r²SCAN+rVV10 gives La₂GeCl₂ (P-3m1) an E_form of -2.0 eV atom⁻¹.

r2SCAN gives CaBiO₂I (Cmcm) a mean atomic volume of 22 Å3/atom.

VASP (PBEsol with hybrid band edges) predicts that CuI, doped with 10^15 cm⁻³ Zn, grown at 275 °C with anion share 1 and 10^−3 bar of hydrogen, annealed at 200 °C (remark: hydrogen from H2 or its compound with the anion, whichever gives it the lower chemical potential) has a log10 of the hole concentration in cm⁻³ of 19.27 and a log₁₀ of the concentration of compensating charges in cm⁻³ of 17.12.

r2SCAN gives Y₃Sc₃CoNi₂ (P-62m) (remark: the magnetic order is undecided) a largest site-resolved magnetic moment of 0.76 Bohr magnetons, a μ0M of 0.04 T, an abs(P(EF)) of 9 % and an energetic preference for ferromagnetism over the lowest-lying alternative ordering of 3 meV per magnetic atom.

r²SCAN+rVV10 gives PbZrSi₂O₈ (C2/m) a mean atomic volume of 11 Å3/atom.

r2SCAN gives LaThGeAs (P4/mmm) a calculated density of 7.45 g/cm3, a decomposition energy ΔEd (compound minus competing phases) of 20 meV/atom, an atomisation energy per atom of 5.51 eV atom⁻¹ and an electronic DOS g(EF) of 0.14 per eV per atom.

RPBE gives the (112) surface of LaPt₂Al₂ (P4/nmm) an adsorption energy of atomic carbon at the GGA-RPBE level of 2.41 eV, a ΔE_ads(CH₃) at the RPBE level of 0.34 eV and a relative adsorption energy Ead(C) − Ead(CH₃) at the RPBE level of 2.07 eV.

r²SCAN+U predicts that O1-CoO2 (P-3m1) has a calculated minimum direct energy gap of 1.78 eV.